First-principles data

| compound | space group | system | measured | method | result |
|---|---|---|---|---|---|
| TaB | Fm-3m | (001) surface, 4.6 Å film | - | PET-OMat-S (machine-learned potential) | surface energy σ 2.20 J m⁻² |
| PdTeSe | P3m1 | (112̄0) surface plane, film 9.8 angstroms in thickness | - | rev-vdW-DF2 | work function Φ 4.84 eV |
| ilmenite-type lithium niobate | R3̄ | - | LiNbO3 (R3c): smallest direct gap 4.0 eV (single crystal, 298 K, direct transition) | HSE06@PBE | calculated E_g (direct) 5.873 eV |
| Na₃S₂O | P3 | - | - | DFT-PBEsol | electron effective mass m* 0.31 m0 |
| InGaAlSb₃ | P3m1 | zinc replacing indium, biaxially strained by +1% in the ordered crystal's own (0001) plane, 1 out of 4 | - | PET-MAD-S 1.6 (machine-learned potential) | ΔE_sub 0.30 eV |
| Y2O3 | R-3c | (0001) surface, 7.5 Å film | Y2O3 (Ia-3): electron affinity 1.84 eV | PBE0@PBE | E_vac − E_CBM 0.81 eV |
| LiAg₃Cl₄ | C2/m | - | - | LDA (VWN) | calculated band-gap energy 1.21 eV |
| 2H-silicon carbide | - | (101̄0) surface plane, H-passivated thin film, t = 10.7 Å | - | DFT (LDA) | E_vac − E_VBM 5.12 eV |
| WCuAl₄ | Cmme | (110) surface plane, film 9.0 angstroms in thickness | - | DFT-PBEsol | surface energy σ 1.52 J m⁻² |
| NaTl | Pm-3m | (110) surface, 13.6 Å film | - | DFT-PBE | DOS within ~0.2 eV of E_F 0.584 states/eV per atom |
| cubic indium arsenide | F4̄3m | neutral arsenic on the indium site, 32-site supercell, μ_In at the In-rich limit | - | PET-OMat-S (machine-learned potential) | formation energy E_f 1.85 eV |
| dhcp Al | P63/mmc | (0001) surface, 16.5 Å film | Al (phase not stated): work function 4.41 eV (one particular crystal face) | PBEsol+D3(BJ) | work function Φ 4.14 eV |
| GeSi₃ | P3 | arsenic replacing germanium (site 3 of 3), 1 of 9 replaced | - | DFT-PBE | ΔE_sub 0.41 eV |
| thallium indium disulfide-II | - | (112̄0) surface plane, film 5.8 angstroms in thickness | - | HSE06@PBE | E_vac − E_CBM 3.71 eV |
| Ni₂CuSn | Cmcm | (001) surface plane, film 8.6 angstroms in thickness | - | MACE-MPA-0 (machine-learned potential) | surface energy σ 1.17 J m⁻² |
| CoNiSi4 | R-3m | (11-20) surface, 5.7 Å film | - | DFT-r2SCAN | work function Φ 5.01 eV |